Relaxed structures from a DFT study of Be on Ga's site at the Ga core of the perfect 60° dislocation in GaAs (F-43m)

They can include metastable forms and reference structures, such as a clean host or a free molecule. Learned potentials proposed many of the starting structures, and made any amorphous part.

The defect in the dipole's cell (As288BeGa287, charge -1), relaxed in r2SCAN:
576
Lattice="18.9511 -19.7375 -0.8986 22.6495 19.7375 0.508 0 0 16.0337" pbc="T T T"
As 24.842 -0.426 -0.224
Ga 27.082 0.478 -0.223
As 23.021 -3.706 0.011
Ga 18.339 -2.88 -0.002
Ga 25.328 -2.862 0.017
Ga 23.183 -6.168 0.141
As 16.102 -3.755 0.086
As 20.642 -16.861 0.211
Ga 23.022 -16.025 0.207
As 23.189 -13.558 0.236
As 25.609 -10.271 0.23
Ga 20.927 -9.452 0.223
As 20.877 -6.991 0.163
As 27.962 -6.912 0.205
Ga 16.268 -6.196 0.224
As 30.342 -3.423 0.188
Ga 16.104 -16.044 0.272
As 16.271 -13.587 0.329
Ga 25.553 -12.763 0.251
Ga 18.574 -12.745 0.267
As 18.623 -10.287 0.268
Ga 27.955 -9.43 0.269
Ga 30.302 -5.971 0.27
Ga 14.066 -9.486 0.388
As 14.012 -7.062 0.391
Ga 11.646 -3.019 0.416
As 11.139 -0.644 0.384
As 11.783 -10.297 0.513
Ga 32.881 -2.699 0.488
Ga 9.475 -6.371 0.622
As 7.163 -7.051 0.727
As 9.472 -3.988 0.745
As 40.421 -0.436 0.663
Ga 35.849 0.435 0.704
As 33.436 -0.287 0.789
As 36.445 2.858 0.847
Ga 5.169 -2.857 0.877
Ga 1.191 0.441 1.048
Ga 32.132 3.939 1.039
Ga 34.435 7.031 0.966
As 5.706 -0.44 1.074
Ga 8.132 0.331 1.068
As 8.822 2.744 1.138
As 32.126 6.335 1.065
As 29.932 2.999 1.163
As 11.316 6.005 1.25
Ga 27.57 7.07 1.246
Ga 29.816 10.277 1.167
Ga 11.358 3.453 1.265
Ga 13.653 6.928 1.326
As 13.658 9.45 1.274
As 27.524 9.492 1.261
Ga 16.004 10.277 1.348
Ga 25.333 13.587 1.342
Ga 25.459 3.735 1.416
As 18.408 6.153 1.408
As 25.319 6.184 1.355
Ga 20.715 6.981 1.404
As 20.671 9.443 1.377
Ga 22.977 10.28 1.353
As 23.028 12.737 1.381
As 16.064 12.764 1.353
Ga 18.425 13.561 1.396
As 25.502 16.04 1.42
As 14.448 -0.543 1.545
As 16.255 2.836 1.462
As 23.218 2.859 1.507
Ga 18.559 3.686 1.492
As 18.619 16.023 1.457
Ga 20.992 16.864 1.466
As 21.369 -0.44 1.75
Ga 16.678 0.386 1.668
Ga 23.629 0.417 1.732
As 28.408 -0.273 1.781
As 19.523 -3.716 2.024
Ga 21.799 -2.881 1.984
Be 30.153 0.98 1.971
As 26.623 -3.633 2.059
Ga 14.934 -2.93 2.072
Ga 28.96 -2.694 2.108
Ga 19.529 -16.025 2.223
Ga 22.038 -12.732 2.241
As 22.096 -10.266 2.229
Ga 24.426 -9.445 2.224
As 17.422 -7.015 2.228
As 24.397 -6.968 2.16
Ga 19.7 -6.171 2.158
Ga 26.724 -6.113 2.183
As 17.194 -16.885 2.26
As 19.708 -13.565 2.263
Ga 15.171 -12.737 2.347
As 29.12 -10.312 2.292
Ga 17.481 -9.462 2.276
As 31.478 -6.877 2.304
As 15.198 -10.3 2.376
Ga 12.871 -6.266 2.413
As 12.751 -3.853 2.4
Ga 10.638 -9.525 2.54
Ga 33.856 -6.107 2.451
As 34.011 -3.627 2.5
As 10.614 -7.125 2.599
Ga 36.444 -2.858 2.567
As 36.958 -0.428 2.68
Ga 39.337 0.418 2.675
Ga 6.075 -6.209 2.755
Ga 8.461 -3.095 2.792
Ga 32.223 0.714 2.794
As 6.159 -3.776 2.855
Ga 35.425 3.773 2.868
As 35.532 6.2 2.947
As 2.266 -0.415 3.046
As 33.157 3.02 2.994
As 9.049 -0.727 3.094
Ga 4.645 0.436 3.076
As 5.203 2.864 3.107
Ga 7.652 3.622 3.137
Ga 28.791 3.869 3.145
Ga 30.996 7.107 3.089
As 30.965 9.511 3.147
As 7.76 6.114 3.161
As 28.724 6.286 3.224
Ga 10.14 6.896 3.233
As 12.669 2.707 3.308
As 24.115 9.454 3.349
Ga 12.489 10.331 3.256
Ga 26.397 10.303 3.28
As 26.427 12.74 3.329
Ga 13.147 0.235 3.427
As 26.61 2.911 3.424
Ga 14.99 3.638 3.423
As 14.88 6.125 3.354
As 21.887 6.159 3.413
Ga 17.209 6.968 3.398
Ga 24.168 7.003 3.362
As 17.181 9.446 3.361
Ga 19.511 10.265 3.381
As 19.572 12.731 3.398
Ga 21.901 13.565 3.395
Ga 24.43 16.889 3.44
As 19.77 2.858 3.522
Ga 22.047 3.701 3.493
As 22.096 16.023 3.46
As 17.903 -0.445 3.72
Ga 20.164 0.41 3.712
Ga 27.078 0.49 3.681
As 24.844 -0.426 3.772
As 23.022 -3.705 4.018
Ga 18.339 -2.879 4.006
Ga 25.329 -2.862 4.014
Ga 23.184 -6.167 4.147
As 16.103 -3.754 4.094
As 20.642 -16.861 4.218
Ga 23.022 -16.025 4.215
As 23.189 -13.557 4.244
As 25.609 -10.27 4.238
Ga 20.928 -9.451 4.23
As 20.877 -6.99 4.17
As 27.963 -6.91 4.21
Ga 16.269 -6.194 4.232
As 30.346 -3.416 4.183
Ga 16.111 -16.041 4.277
As 16.273 -13.585 4.336
Ga 25.554 -12.762 4.259
Ga 18.575 -12.743 4.274
As 18.624 -10.286 4.275
Ga 27.956 -9.429 4.276
Ga 30.304 -5.967 4.274
Ga 14.069 -9.481 4.395
As 14.014 -7.058 4.399
Ga 11.646 -3.019 4.425
As 11.139 -0.644 4.394
As 11.786 -10.289 4.522
Ga 32.885 -2.699 4.498
Ga 9.475 -6.371 4.63
As 7.163 -7.052 4.735
As 40.419 -0.435 4.67
As 33.462 -0.274 4.679
Ga 35.871 0.443 4.683
As 9.472 -3.988 4.753
As 36.454 2.864 4.845
Ga 5.169 -2.857 4.885
Ga 32.146 3.967 4.999
Ga 34.441 7.041 4.97
As 5.707 -0.44 5.082
Ga 8.134 0.33 5.076
Ga 1.19 0.441 5.056
As 8.822 2.744 5.147
As 32.13 6.358 5.073
As 29.898 3.136 5.17
Ga 27.572 7.063 5.243
Ga 29.816 10.276 5.173
Ga 11.358 3.453 5.273
As 11.316 6.005 5.258
Ga 13.653 6.928 5.334
As 13.658 9.45 5.282
As 27.526 9.487 5.265
Ga 25.333 13.588 5.35
Ga 25.459 3.738 5.417
As 18.408 6.153 5.416
As 25.319 6.185 5.363
Ga 20.716 6.981 5.412
As 20.672 9.443 5.385
Ga 16.004 10.277 5.356
Ga 22.977 10.279 5.36
As 23.029 12.737 5.389
As 16.064 12.765 5.36
Ga 18.425 13.561 5.405
As 25.503 16.04 5.428
As 16.255 2.836 5.471
As 23.219 2.861 5.513
Ga 18.559 3.686 5.5
As 18.619 16.024 5.464
Ga 20.992 16.864 5.474
As 14.448 -0.543 5.553
Ga 16.678 0.386 5.676
Ga 23.636 0.421 5.733
As 21.375 -0.438 5.756
As 28.275 -0.353 5.768
As 19.524 -3.715 6.032
Ga 21.801 -2.879 5.992
Ga 30.279 0.907 6.013
As 26.611 -3.651 6.066
Ga 14.935 -2.929 6.08
Ga 28.958 -2.756 6.115
Ga 19.531 -16.025 6.231
Ga 22.038 -12.734 6.249
As 22.094 -10.267 6.237
Ga 24.424 -9.449 6.231
As 17.423 -7.014 6.236
As 24.392 -6.974 6.167
Ga 19.701 -6.17 6.167
Ga 26.72 -6.128 6.19
As 17.196 -16.885 6.267
As 19.708 -13.565 6.271
As 29.12 -10.312 6.299
Ga 17.483 -9.461 6.285
As 31.478 -6.878 6.31
Ga 15.177 -12.733 6.354
As 15.2 -10.297 6.384
Ga 12.872 -6.265 6.421
As 12.752 -3.852 6.408
Ga 10.64 -9.522 6.549
Ga 33.856 -6.11 6.458
As 34.016 -3.628 6.505
As 10.615 -7.123 6.608
Ga 36.448 -2.856 6.575
As 36.95 -0.424 6.679
Ga 39.335 0.419 6.681
Ga 6.075 -6.209 6.763
Ga 8.461 -3.095 6.8
Ga 32.57 0.714 6.762
As 6.159 -3.777 6.864
Ga 35.452 3.781 6.868
As 33.163 3.078 6.985
As 35.537 6.207 6.952
As 9.048 -0.727 7.104
As 2.267 -0.415 7.054
Ga 4.646 0.436 7.084
As 5.203 2.864 7.115
Ga 7.652 3.622 7.145
Ga 30.997 7.114 7.099
Ga 28.765 3.913 7.185
As 7.76 6.114 7.169
As 28.716 6.319 7.244
Ga 10.14 6.895 7.24
As 30.966 9.517 7.157
As 12.669 2.707 7.316
Ga 12.489 10.329 7.264
Ga 26.398 10.301 7.286
As 26.427 12.739 7.336
Ga 13.148 0.235 7.436
As 26.603 2.916 7.435
Ga 14.991 3.638 7.431
As 14.88 6.125 7.362
As 21.887 6.159 7.422
Ga 17.209 6.968 7.406
Ga 24.168 7.003 7.371
As 17.181 9.445 7.369
As 24.116 9.454 7.357
Ga 19.512 10.264 7.389
As 19.573 12.73 7.406
Ga 21.902 13.564 7.403
Ga 24.431 16.888 7.449
As 19.771 2.858 7.53
Ga 22.047 3.701 7.502
As 22.096 16.023 7.467
As 17.904 -0.445 7.727
Ga 20.167 0.411 7.719
Ga 27.057 0.499 7.724
As 24.833 -0.429 7.787
As 23.021 -3.706 8.027
Ga 18.34 -2.879 8.014
Ga 25.329 -2.866 8.026
As 16.103 -3.753 8.102
As 20.643 -16.86 8.227
Ga 23.022 -16.026 8.223
As 25.608 -10.272 8.246
Ga 20.928 -9.452 8.239
As 20.877 -6.991 8.179
As 27.961 -6.916 8.22
Ga 16.269 -6.195 8.24
Ga 23.184 -6.169 8.156
As 30.34 -3.429 8.199
Ga 16.117 -16.039 8.285
As 16.274 -13.583 8.344
As 23.189 -13.558 8.252
Ga 25.553 -12.764 8.268
Ga 18.577 -12.742 8.283
As 18.624 -10.286 8.284
Ga 27.955 -9.434 8.285
Ga 30.304 -5.982 8.285
Ga 14.069 -9.482 8.404
As 14.014 -7.059 8.408
Ga 11.646 -3.018 8.434
As 11.139 -0.643 8.402
As 11.786 -10.29 8.53
Ga 32.882 -2.733 8.506
Ga 9.476 -6.37 8.639
As 7.163 -7.05 8.744
As 40.419 -0.435 8.676
As 33.493 -0.311 8.744
Ga 35.905 0.443 8.705
As 9.472 -3.987 8.762
Ga 5.169 -2.858 8.894
As 36.456 2.867 8.855
Ga 32.141 3.964 9.023
Ga 34.444 7.04 8.978
As 5.706 -0.44 9.091
Ga 8.132 0.33 9.085
Ga 1.191 0.441 9.063
As 32.131 6.355 9.08
As 8.821 2.744 9.155
As 29.901 3.119 9.175
Ga 29.816 10.279 9.184
Ga 11.358 3.453 9.281
As 11.316 6.005 9.266
Ga 13.653 6.927 9.342
Ga 27.563 7.078 9.264
As 13.658 9.449 9.289
As 27.523 9.498 9.279
Ga 25.453 3.738 9.435
As 18.409 6.152 9.425
As 25.316 6.185 9.374
Ga 20.716 6.981 9.422
As 20.672 9.443 9.394
Ga 16.004 10.276 9.364
Ga 22.978 10.279 9.37
As 23.029 12.736 9.398
As 16.065 12.763 9.367
Ga 18.425 13.56 9.412
Ga 25.334 13.585 9.358
As 25.503 16.039 9.437
As 16.256 2.836 9.479
As 23.215 2.86 9.524
Ga 18.561 3.686 9.509
As 18.621 16.024 9.471
Ga 20.994 16.864 9.482
As 14.449 -0.543 9.562
Ga 16.679 0.386 9.684
Ga 23.628 0.42 9.749
As 21.369 -0.44 9.766
As 28.276 -0.355 9.791
As 19.523 -3.716 10.041
Ga 21.8 -2.881 10.002
As 26.609 -3.653 10.077
Ga 14.935 -2.929 10.089
Ga 28.957 -2.765 10.134
Ga 30.27 0.909 10.083
Ga 19.533 -16.024 10.239
As 22.094 -10.268 10.245
Ga 24.424 -9.45 10.24
As 17.423 -7.014 10.245
As 24.392 -6.975 10.177
Ga 19.701 -6.171 10.175
Ga 26.72 -6.132 10.2
As 17.198 -16.884 10.276
As 19.709 -13.565 10.28
Ga 22.038 -12.734 10.258
As 29.119 -10.315 10.309
Ga 17.483 -9.461 10.293
As 31.478 -6.883 10.321
Ga 15.179 -12.732 10.364
As 15.2 -10.296 10.393
Ga 12.872 -6.266 10.43
As 12.752 -3.852 10.417
Ga 33.857 -6.118 10.468
As 34.017 -3.636 10.517
Ga 10.64 -9.524 10.558
As 10.615 -7.124 10.616
Ga 36.452 -2.861 10.584
As 36.967 -0.431 10.698
Ga 39.347 0.419 10.692
Ga 6.075 -6.209 10.773
Ga 8.461 -3.095 10.809
Ga 32.571 0.73 10.8
As 6.159 -3.777 10.873
Ga 35.46 3.785 10.882
As 33.169 3.086 11.002
As 35.538 6.209 10.963
As 9.048 -0.727 11.112
As 2.264 -0.414 11.063
Ga 4.644 0.436 11.093
As 5.202 2.864 11.124
Ga 30.998 7.11 11.11
Ga 7.651 3.621 11.154
Ga 28.767 3.904 11.202
As 7.76 6.114 11.178
Ga 10.139 6.894 11.249
As 30.966 9.514 11.166
As 12.669 2.706 11.324
As 28.718 6.313 11.25
Ga 12.489 10.325 11.273
Ga 26.397 10.303 11.302
As 26.427 12.74 11.348
Ga 13.148 0.235 11.444
As 26.602 2.912 11.447
Ga 14.991 3.638 11.44
As 14.88 6.125 11.371
As 21.886 6.158 11.432
Ga 17.209 6.968 11.415
Ga 24.167 7.002 11.384
As 17.181 9.445 11.378
As 24.115 9.453 11.367
Ga 19.511 10.265 11.398
As 19.572 12.73 11.414
Ga 21.902 13.565 11.412
As 19.771 2.858 11.54
Ga 22.048 3.701 11.515
As 22.096 16.023 11.476
Ga 24.431 16.889 11.457
As 17.904 -0.445 11.737
Ga 20.166 0.41 11.732
As 24.829 -0.432 11.798
Ga 27.053 0.495 11.752
As 23.02 -3.707 12.036
Ga 18.339 -2.88 12.023
Ga 25.328 -2.868 12.04
As 16.103 -3.754 12.111
As 20.641 -16.861 12.237
Ga 23.021 -16.026 12.232
Ga 20.928 -9.452 12.248
As 20.876 -6.991 12.188
As 27.961 -6.916 12.23
Ga 16.269 -6.195 12.249
Ga 23.183 -6.17 12.166
As 30.341 -3.43 12.212
Ga 16.118 -16.04 12.295
As 23.188 -13.558 12.262
Ga 25.553 -12.764 12.276
Ga 18.577 -12.743 12.292
As 18.624 -10.286 12.293
As 25.608 -10.273 12.255
Ga 27.955 -9.434 12.294
Ga 30.304 -5.984 12.295
As 16.274 -13.584 12.354
Ga 14.069 -9.483 12.413
As 14.013 -7.059 12.416
Ga 11.646 -3.019 12.442
As 11.139 -0.644 12.409
As 11.785 -10.292 12.539
Ga 32.885 -2.734 12.517
Ga 9.475 -6.371 12.648
As 40.416 -0.435 12.692
Ga 35.91 0.44 12.718
As 7.163 -7.053 12.753
As 9.472 -3.988 12.771
As 33.503 -0.316 12.759
Ga 5.169 -2.857 12.902
As 36.458 2.866 12.866
Ga 32.136 3.961 13.045
Ga 34.442 7.038 12.99
As 5.706 -0.44 13.099
Ga 8.132 0.331 13.093
Ga 1.189 0.441 13.075
As 32.13 6.353 13.091
As 8.822 2.744 13.164
As 29.897 3.118 13.193
Ga 29.816 10.275 13.194
Ga 11.358 3.452 13.29
As 11.316 6.005 13.275
Ga 27.569 7.064 13.279
As 13.658 9.449 13.3
As 27.525 9.488 13.289
As 18.408 6.152 13.433
As 25.318 6.181 13.384
Ga 13.653 6.927 13.351
Ga 20.715 6.981 13.431
As 20.671 9.443 13.402
Ga 16.004 10.275 13.373
Ga 22.976 10.28 13.378
As 23.028 12.737 13.406
As 16.065 12.762 13.379
Ga 18.425 13.56 13.422
Ga 25.332 13.588 13.368
As 25.502 16.041 13.446
As 16.255 2.835 13.488
As 23.22 2.859 13.535
Ga 18.559 3.686 13.518
Ga 25.462 3.734 13.456
As 18.62 16.023 13.484
Ga 20.993 16.865 13.491
As 14.448 -0.544 13.57
Ga 16.678 0.386 13.693
As 21.373 -0.439 13.777
As 28.273 -0.352 13.812
Ga 23.634 0.42 13.766
As 19.523 -3.716 14.049
Ga 21.8 -2.88 14.012
As 26.61 -3.651 14.088
Ga 14.934 -2.93 14.097
Ga 28.958 -2.759 14.147
Ga 30.276 0.903 14.093
Ga 19.529 -16.025 14.25
Ga 24.424 -9.45 14.249
As 24.392 -6.975 14.186
Ga 19.7 -6.171 14.184
Ga 26.719 -6.129 14.21
As 17.192 -16.885 14.288
As 19.707 -13.566 14.289
Ga 22.037 -12.734 14.267
As 22.093 -10.268 14.254
As 29.119 -10.314 14.318
Ga 17.482 -9.461 14.302
As 17.422 -7.014 14.253
As 31.477 -6.88 14.333
Ga 15.177 -12.734 14.374
As 15.199 -10.298 14.402
Ga 12.871 -6.267 14.438
As 12.752 -3.853 14.425
Ga 33.855 -6.114 14.478
As 34.014 -3.632 14.532
Ga 10.639 -9.525 14.567
As 10.614 -7.125 14.625
Ga 36.447 -2.857 14.593
As 36.948 -0.426 14.724
Ga 39.333 0.419 14.707
Ga 6.075 -6.209 14.781
Ga 8.461 -3.095 14.817
Ga 32.573 0.716 14.818
As 6.159 -3.777 14.881
Ga 35.454 3.78 14.893
As 33.168 3.079 15.016
As 35.537 6.206 14.972
As 9.048 -0.727 15.12
As 2.267 -0.415 15.072
Ga 4.645 0.436 15.101
As 5.203 2.864 15.132
Ga 30.996 7.106 15.123
Ga 7.652 3.621 15.162
As 7.76 6.114 15.187
As 30.966 9.51 15.175
As 12.669 2.706 15.333
Ga 28.792 3.881 15.258
As 28.722 6.294 15.264
Ga 10.14 6.894 15.258
Ga 12.489 10.327 15.282
Ga 26.397 10.303 15.307
Ga 14.99 3.638 15.448
As 14.88 6.124 15.38
As 21.886 6.158 15.439
Ga 17.209 6.968 15.423
Ga 24.167 7.003 15.391
As 17.181 9.445 15.387
As 24.115 9.454 15.375
Ga 19.511 10.265 15.406
As 19.572 12.73 15.423
As 26.427 12.74 15.354
Ga 21.902 13.565 15.42
Ga 13.148 0.235 15.453
As 19.77 2.858 15.547
As 26.614 2.899 15.46
Ga 22.047 3.7 15.522
As 22.096 16.023 15.485
Ga 24.43 16.889 15.466
As 17.902 -0.446 15.745
Ga 20.164 0.41 15.738
